Simulation summary

DFT (PBEsol) run on In in I4/mmm, No. 139, body-centred tetragonal structure, in shear on (011) along [11-1], other stresses relaxed (remark: in r2SCAN the structure is unstable, or nearly so, even before it's strained; so low a stress is rough, and there may be a later peak; the structure may change to another form before the highest stress) finished: true shear stress (at 7% shear strain) = -0.02 GPa, true shear stress (at 10.5% shear strain) = -0.05 GPa, true shear stress (at 14% shear strain) = 0.09 GPa, true shear stress (at 17.5% shear strain) = 0.30 GPa, true shear stress (at 21% shear strain) = 0.48 GPa, true shear stress (at 24.5% shear strain) = 0.59 GPa